crystal	system	method	remark	E_ads of the molecule (negative = bound) [eV]
clean W(110)	tetrakis(dimethylamido)hafnium adsorbed on a full inhibitor layer of benzenethiol (bound by PhSH → C6H5* + S* + ½ H2; 2.0 per nm²), less one molecule per cell,, lateral cell area: 1.48 nm²	optB88-vdW//r2SCAN+rVV10	not checked against measurements	-1.42
O-terminated TiN(111) with 1 ML O on the sites of the next N layer and H on 1/3 of the O atoms	HfCl4 adsorbed on a full inhibitor layer of trimethoxy(propyl)silane (bound by Si(nPr)(OMe)3 + H* → SiC5H13O2* + CH4O; 1.8 per nm²), lateral cell area: 1.62 nm²	r2SCAN+rVV10	not checked against measurements	-0.62
β-Si3N4(0001) with 6.0 OH and 6.0 NH per nm²	MoO2Cl2 adsorbed on a full inhibitor layer of bis(dimethylamino)dimethylsilane (bound by SiMe2(NMe2)2 + H* → SiC4H12N* + C2H7N; 2.0 per nm²), less one molecule per cell,, 1.50 nm² cell	rev-vdW-DF2//r2SCAN+rVV10	not checked against measurements; the slab has a lower form	-0.75
amorphous HfO2 with 6.7 OH per nm²	tetrakis(dimethylamido)hafnium adsorbed on a full inhibitor layer of benzenethiol (bound by PhSH + OH* → C6H5S* + H2O; 4.2 per nm²), less one molecule per cell,, 1.19 nm² cell	r2SCAN+rVV10	not checked against measurements; one patch of a glass that a learned potential made	-0.89